Calculated properties

C2H6Cl5TaTe in Cmc2_1, #36 (at 3 GPa) was studied in HSE06+D3(BJ), where its calculated energy band gap equals 2.52 eV.
Pd5SnP in P4/mmm, #123 was studied in hybrid DFT (HSE06), where its calculated energy band gap equals 0.00 eV.
Within hybrid DFT (HSE06), Na2SiSe3 in Cmc21 (+1% biaxial strain in the (001) plane, other dimensions held) is found to have a calculated energy band gap of 3.12 eV.
NaUO4 in R-3m (+3.6% biaxial strain in the (0001) plane) was studied in hybrid DFT (HSE06), where its calculated energy band gap equals 0.00 eV.
Within hybrid DFT (HSE06), Sc4PtAu2Ga in R-3m, #166 is found to have a calculated energy band gap of 0.00 eV.
Within GLLB-SC, Y6WS12 in R-3, #148 (-2.4% biaxial strain in the (0001) plane) is found to have a calculated energy band gap of 1.22 eV.
RbMoO3Cl in P2_1/m, #11 (on the lattice of RbUO3Cl) was studied in revTPSS, where its calculated energy band gap equals 1.42 eV.
KHBr2 in I4/mcm (+3% shear strain between [001] and [100]) was studied in BEEF-vdW, where its calculated energy band gap equals 4.54 eV.
Within hybrid DFT (HSE06), Ti2PtNiSi2 in R3m (+2.4% uniaxial strain along [11-20]) is found to have a calculated energy band gap of 1.27 eV.
Within hybrid DFT (HSE06), GaN in R3m, #160 is found to have a calculated energy band gap of 3.08 eV. In experiments on GaN (hexagonal, P63mc), the band gap is 3.44 eV (298 K).
C4H2N2O4 in P21/c (at 4.5 GPa) was studied in sX-LDA, where its calculated energy band gap equals 3.58 eV.
Within AM05, MgSc2Fe in P4/mmm, #123 (+1% biaxial strain in the (001) plane) is found to have a calculated energy band gap of 0.00 eV.
Ba2SrO3 in Immm, #71 (Immm order) was studied in r2SCANh, where its calculated energy band gap equals 3.34 eV.
Ba2RuZnO6 in I4/mmm (on the lattice of Sr2RuZnO6) was studied in hybrid DFT (HSE06) (remark: doubtful), where its calculated energy band gap equals 0.58 eV.
Within HISS, PbBiAsSe5 in P-1, #2 is found to have a calculated energy band gap of 1.87 eV.
La3S4 in I-43d was studied in DFT (LDA), where its calculated energy band gap equals 0.00 eV.